First-principles data

When an In atom (bonded to 5 O; 2.81 Å from the defect) at interstitial H (charge -1; as a hydroxyl; nearest metals In at 2.5 Å, In at 2.6 Å, In at 2.8 Å, In at 2.8 Å and Zn at 3.4 Å) in amorphous phase of In-Ga-Zn-O with 10:1:1 cation stoichiometry is calculated with r2SCAN (remark: not checked against measurements; a learned potential made the glass; it may ionize in a larger cell; metals trap two of the electrons, and in HSE06 such forms are almost never as stable as charge +1; without the cell's charged background, about 0.2 eV higher per unit of positive charge; with the core hole its sign may differ), the initial-state contribution to the In 1s binding energy shift from the average over In atoms in the defect-free film is 0.44 eV and the initial-state In 1s core-level shift (CLS) from the same atom's binding energy in the pristine structure is 0.09 eV.